DFT results

Formula & Symmetry & System & Theory & Density of states within about 0.2 eV of the Fermi level [states/eV per atom] \\
\hline
IrAl3 (11-20) & No. 194 & 8.6 Å film & DFT (PBE) & 0.292 \\
Ir3Pt (010) & No. 59 & 3.8 Å film & DFT (PBE) & 1.686 \\
Pd (111) & No. 225 & 15.9 Å film & r2SCAN meta-GGA & 2.051 \\
WTiSi2 (010) & No. 187 & 8.9 Å film & BLYP & 0.810 \\
TaNbC2 (11-20) & No. 187 & 6.0 Å film & DFT (PBE) & 0.423 \\
gamma-TiCu & P4/nmm & (001) surface, 17.5 Å film & DFT (PBE) & 0.948 \\
PtPdAuIn & Pmm2 & (110) surface, 4.8 Å film & vdW-DF2 & 0.370 \\
HfTi2N3 (110) & No. 139 & 6.5 Å film & DFT (PBEsol) & 0.359 \\